First-principles data

Task: estimate the a learned potential, harmonic, on a structure that the potential relaxed and DFT didn't result for scandium carbodiimide [R-3c].
Answer: minimum optical mode frequency at Γ from a machine-learning force field (MLFF, imaginary modes negative) 74 cm^-1, highest zone-centre mode wavenumber from an ML force field neglecting LO/TO splitting 2283 cm^-1, lowest vibrational wavenumber among modes that double the unit cell (machine-learned force field, negative when imaginary) 50 cm^-1, MLIP minimum phonon frequency ω$_{min}$ (negative if imaginary, otherwise 0) 0 cm^-1, upper limit of the phonon spectrum predicted by an ML potential 2390 cm^-1 and first moment of the normalised phonon DOS from a machine-learned potential 610 cm^-1

Task: estimate the a learned potential, harmonic, on a structure that the potential relaxed and DFT didn't result for the potassium calcium bismuth chloride KCaBiCl$_6$ [P-31c].
Answer: minimum optical mode frequency at Γ from a machine-learning force field (MLFF, imaginary modes negative) 32 cm^-1, highest zone-centre mode wavenumber from an ML force field neglecting LO/TO splitting 286 cm^-1, lowest vibrational wavenumber among modes that double the unit cell (machine-learned force field, negative when imaginary) 16 cm^-1, MLIP minimum phonon frequency ω$_{min}$ (negative if imaginary, otherwise 0) 0 cm^-1, upper limit of the phonon spectrum predicted by an ML potential 289 cm^-1 and first moment of the normalised phonon DOS from a machine-learned potential 138 cm^-1

Q: What does a learned potential, harmonic, on a structure that the potential relaxed and DFT didn't give for CaAl2O4 [P21/m] (element: Ca)?
A: The minimum optical mode frequency at Γ from a machine-learning force field (MLFF, imaginary modes negative) is 163 cm^-1, the highest zone-centre mode wavenumber from an ML force field neglecting LO/TO splitting is 769 cm^-1, the lowest vibrational wavenumber among modes that double the unit cell (machine-learned force field, negative when imaginary) is 80 cm^-1, the MLIP minimum phonon frequency ω$_{min}$ (negative if imaginary, otherwise 0) is 0 cm^-1, the upper limit of the phonon spectrum predicted by an ML potential is 880 cm^-1 and the first moment of the normalised phonon DOS from a machine-learned potential is 453 cm^-1.

Task: estimate the a learned potential, harmonic, on a structure that the potential relaxed and DFT didn't result for the bismuth molybdenum oxide BiMoO$_4$ [Cmcm].
Answer: minimum optical mode frequency at Γ from a machine-learning force field (MLFF, imaginary modes negative) 48 cm^-1, highest zone-centre mode wavenumber from an ML force field neglecting LO/TO splitting 739 cm^-1, lowest vibrational wavenumber among modes that double the unit cell (machine-learned force field, negative when imaginary) 34 cm^-1, MLIP minimum phonon frequency ω$_{min}$ (negative if imaginary, otherwise 0) 0 cm^-1, upper limit of the phonon spectrum predicted by an ML potential 819 cm^-1 and first moment of the normalised phonon DOS from a machine-learned potential 335 cm^-1